crystal & space group & system & method & density of states within about 0.4 eV of the Fermi energy [states/eV per atom] \\
\hline
TiHfCN & R3m & Zr dopant on a Hf site (next to 6 N), 25% Zr & PBE & 0.275 \\